{"formula": "Ba2Ga10Pd", "sg": "I4/mmm, no. 139", "xc": "r2SCAN meta-GGA", "imaginary dielectric function ε_2 (interband only) at 0.5 eV": 73, "imaginary dielectric function ε_2 (interband only) at 0.75 eV": 52, "imaginary dielectric function ε_2 (interband only) at 1 eV": 38, "imaginary dielectric function ε_2 (interband only) at 1.25 eV": 26, "imaginary dielectric function ε_2 (interband only) at 1.5 eV": 20, "imaginary dielectric function ε_2 (interband only) at 2 eV": 20}
{"formula": "Zr4SnSbN2", "sg": "P-6m2", "xc": "r2SCAN meta-GGA", "5s orbital population per Sb atom (occupied states)": 1.5, "mean energy of the filled antimony 5s states measured from the Fermi level [eV]": -10.08, "5p orbital population per Sb atom (occupied states)": 3.5, "mean energy of the filled antimony 5p states measured from the Fermi level [eV]": -3.49, "2p orbital population per N atom (occupied states)": 4.0, "mean energy of the filled nitrogen 2p states measured from the Fermi level [eV]": -5.37}
{"formula": "CsF6HgZn", "sg": "Imma, no. 74", "xc": "r2SCAN meta-GGA", "zz component of the Cs electric-field-gradient tensor in its principal axis system [×10²¹ V/m²]": -1.80, "quadrupole asymmetry parameter for cesium": 0.30, "magnitude of C_Q(Cs) [MHz]": 0.150, "highest-frequency Cs NQR line [MHz]": 0.032, "zz component of the Zn electric-field-gradient tensor in its principal axis system [×10²¹ V/m²]": -1.11, "quadrupole asymmetry parameter for zinc": 0.86}
{"formula": "Bi2CaO6Tc", "sg": "P21/c, no. 14", "xc": "r2SCAN meta-GGA", "m_h* along b [m₀]": 1.2, "hole effective mass at 20° from [101] [m₀]": 3.5, "hole effective mass at 16° from [10−1] [m₀]": 3.9}
{"formula": "C12H9Cl3INO", "sg": "P-1, no. 2", "xc": "r2SCAN+rVV10", "mean net atomic charge of C from Bader analysis [e]": 0.09, "mean net atomic charge of H from Bader analysis [e]": 0.22, "mean net atomic charge of O from Bader analysis [e]": -1.23, "mean net atomic charge of N from Bader analysis [e]": -1.22, "mean net atomic charge of I from Bader analysis [e]": 0.09, "mean net atomic charge of Cl from Bader analysis [e]": -0.23}
{"formula": "Ag5Cl8Cu", "sg": "I-4, no. 82", "xc": "r2SCAN+U+rVV10", "magnetic moment per atom [μB per atom]": 0.12}
{"formula": "Ti8C2N", "sg": "C2/m", "xc": "r2SCAN meta-GGA", "zz component of the C electric-field-gradient tensor in its principal axis system [×10²¹ V/m²]": 1.43, "quadrupole asymmetry parameter for carbon": 0.03, "zz component of the N electric-field-gradient tensor in its principal axis system [×10²¹ V/m²]": -0.83, "quadrupole asymmetry parameter for nitrogen": 0.80, "magnitude of C_Q(N) [MHz]": 0.410, "highest-frequency N NQR line [MHz]": 0.390}
{"formula": "CeK2Se4Sn", "sg": "P2/m, no. 10", "xc": "r2SCAN+rVV10", "DOS effective mass m_d* of the conduction band [m₀]": 30, "electron effective density of states (Nc) at 300 K [cm^-3]": 4.2e+21, "CB1–CB2 separation within the CBM spin channel [eV]": 0.00, "m_h* [m₀]": 1.4, "m*_DOS,h [m₀]": 2.7, "effective density of states at the valence band edge at 300 K [cm^-3]": 1.1e+20}
{"formula": "BaScMgBi2", "sg": "I-4m2", "xc": "r2SCAN+rVV10", "remark": "metallic, and in good metals electrons carry most of the heat", "bulk-to-shear modulus ratio": 1.99, "longitudinal acoustic velocity [km s⁻¹]": 3.12, "shear sound velocity [km s⁻¹]": 1.71, "v_m [km s⁻¹]": 1.91, "Debye temperature (Θ_D) [K]": 179, "minimum lattice thermal conductivity [W/(m K)]": 0.36}
{"formula": "Na6CeO5", "sg": "I4mm", "xc": "r2SCAN + spin-orbit coupling", "E_g (r2SCAN+SOC) [eV]": 2.54}
{"formula": "C11H14Ag2I3NS2", "sg": "P-1", "xc": "HSE06 hybrid DFT", "calculated band-gap energy [eV]": 2.97}
{"formula": "O10Pb2Se3V", "sg": "P21/c, no. 14", "xc": "r2SCAN+U", "6s orbital population per Pb atom (occupied states)": 1.9, "Pb 6s-band center vs. VBM (occupied states) [eV]": -6.09, "6p orbital population per Pb atom (occupied states)": 0.9, "Pb 6p-band center vs. VBM (occupied states) [eV]": -3.94, "3d orbital population per V atom (occupied states)": 3.0, "V 3d-band center vs. VBM (occupied states) [eV]": -3.07}